{"compound": "BaSrBiInO6", "space_group": "Pc", "system": "(110) surface", "method": "DFT (r2SCAN)", "remark": "may be polar", "surface formation energy [J m-2]": 1.08}
{"compound": "wurtzite-derived Mg₂SbN₃", "space_group": "Cmc2₁", "method": "r²SCAN+rVV10", "magnetization M [μB per atom]": 0.00}
{"compound": "Al1 Cu1 Zn2", "space_group": "Pmm2", "system": "partner: Cu(111), face: (1 0 0)", "method": "DFT (r2SCAN)", "work of adhesion W_ad on Cu(111) (r2SCAN) [J m-2]": 2.29, "r2SCAN wetting ratio with Cu(111)": 0.73}
{"compound": "Al1 Ra1 Sb1 Te2 Zn1", "space_group": "P222₁", "method": "r²SCAN+D4", "density [g/cm^3]": 5.92, "formation energy with respect to competing phases [meV atom⁻¹]": 83}
{"compound": "Ga4 Lu1 Ni1", "space_group": "Cmcm", "system": "interstitial H atom", "method": "DFT (r2SCAN)", "H binding energy (one added atom) [eV]": -0.63, "ΔV_rel(H_i) [Å3]": 3.9, "change in total magnetic moment of the cell on adding one H atom [μ_B]": 0.00}
{"compound": "C6 Cd1 Te4 Tl1 Zr12", "space_group": "P3", "method": "DFT (r2SCAN)", "K_0 [GPa]": 129}
{"compound": "Be1 Cl4 K4 Mg3 Te4", "space_group": "P1", "method": "DFT (r2SCAN)", "heat of formation [eV per atom]": -1.53}
{"compound": "Se5 Te1 W3", "space_group": "Cm", "method": "G0W0 with spin-orbit coupling", "calculated band gap E_g [eV]": 1.23}
{"compound": "Ti2TcPd5", "space_group": "Pmmm", "system": "neutral Ti vacancy, Ti-rich", "method": "DFT (r2SCAN)", "E_f [eV]": 3.71}
{"compound": "Hf1 O4 Pb2", "space_group": "P4₂/mbc", "method": "hybrid DFT (HSE06)", "calculated min. direct gap [eV]": 3.35}
{"compound": "BaB4N5H", "space_group": "Pnma", "method": "DFT (r2SCAN)", "density [g/cm^3]": 2.93, "cohesive energy (E_coh) [eV per atom]": 6.03}
{"compound": "O4 P1 Rh1", "space_group": "Cmcm", "method": "hybrid DFT (HSE06)", "bulk modulus K at the HSE06 level [GPa]": 148, "G_HSE06 [GPa]": 89, "Young's modulus E from the HSE06 hybrid functional [GPa]": 222}
{"compound": "Al1 Ge1 La1 O6 Sr1", "space_group": "R3", "system": "interstitial Au atom", "method": "r²SCAN, against HSE06's band edges", "E_C − E_D [eV]": 1.64, "acceptor energy level E_A measured from the top of the valence band [eV]": 3.61, "ionization energy of the deepest defect level, measured from the nearer band edge [eV]": 1.91}
{"compound": "NiAs-type CuSn(112̄2) slab", "system": "slab: large", "method": "DFT (r2SCAN)", "E_ads(S) from r2SCAN [eV]": -0.73}
{"compound": "Al4 Ga2 O9", "space_group": "C2/c", "method": "hybrid DFT (HSE06)", "magnetization M [μB per atom]": 0.00}
{"compound": "Ba4La2Fe3GaO12F2", "space_group": "Pmma", "method": "a learned potential, on slabs that it relaxed and DFT didn't", "average surface energy of the equilibrium crystal shape from slabs relaxed with a machine-learned potential rather than DFT [J m-2]": 0.77, "fractional contribution of the dominant facet family to the Wulff surface area, using MLFF-relaxed rather than DFT-relaxed slabs [%]": 56, "equilibrium crystal shape (ECS) flatness (slabs relaxed by ML potential, not DFT)": 2.47, "elongation of the Wulff construction from slabs optimized with a machine learning interatomic potential but not with DFT": 1.01, "sphericity of the equilibrium crystal shape from slabs relaxed with a machine-learning potential rather than DFT": 0.78}
{"compound": "Ta2O5", "space_group": "C2", "experiment": "Ta2O5 (phase not stated): band gap 4.0 eV (approximate)", "method": "G0W0@r²SCAN", "calculated E_g^G₀W₀ [eV]": 3.91}
{"compound": "Al2 O7 Si2", "space_group": "C2/m", "method": "hybrid DFT (HSE06)", "calculated band gap E_g [eV]": 7.30}
{"compound": "Mg3Zn8SiTe12", "space_group": "P1", "method": "HSEsol", "calculated band gap E_g [eV]": 1.37}
{"compound": "Ba1 Ca1 H4", "space_group": "P2₁/m", "method": "DFT (r2SCAN)", "r2SCAN high-frequency relative permittivity": 4.14}
{"compound": "SrMn2N4", "space_group": "I422", "method": "DFT (r2SCAN)", "area-weighted mean surface energy from the Wulff construction [J m-2]": 0.55, "largest {hkl} Wulff area fraction [%]": 82, "flatness of the Wulff construction": 1, "elongation of the Wulff polyhedron": 3.21, "Wulff crystal sphericity": 0.74, "E_form (5 nm NP) [eV per atom]": -0.327}
{"compound": "As2 Ga3 In1 Sb2", "space_group": "C2", "method": "r²SCAN+rVV10", "magnetization M [μB per atom]": 0.00}
{"compound": "Ni2Cd3Ge", "space_group": "Fd-3m", "method": "r²SCAN+rVV10", "mean atomic volume [A^3/atom]": 15.4}
{"compound": "K2AgCu2SeS2", "space_group": "Cmcm", "method": "r²SCAN+rVV10", "mean atomic volume [A^3/atom]": 25.3}